Crystal & Theory & Remark & Migration barrier of the pair of substitutional Co and a vacancy on Ru sites (along [-12-1-3]) [eV] & Migration barrier of the pair of substitutional Co and a vacancy on Ru sites (in the plane, perpendicular to [-12-1-3]) [eV] & Migration barrier of the Co interstitial or interstitialcy (along [-12-1-3]) [eV] & Migration barrier of the Co interstitial or interstitialcy (in the plane, perpendicular to [-12-1-3]) [eV] \\
\hline
Co diffusion along the (21-31) twin boundary in hcp Ru & DFT-PBEsol & the same calculation in r2SCAN missed its lab check & 1.44 & 2.26 & 1.63 & 2.18 \\